Computed values

1. O/NiSi2(111) (fluorite, Si-terminated, 8.0 O atoms/nm², random deposition + anneal), sample mean, N = 2, first interlayer spacing as cut 0.78 Å to the next (Ni) layer, 151 Å² per surface cell: r²SCAN mean interatomic distance of bonded Ni–O pairs linking added atoms and substrate 2.07 angstrom, mean interatomic distance of bonded Si–O pairs linking added atoms and substrate 1.66 angstrom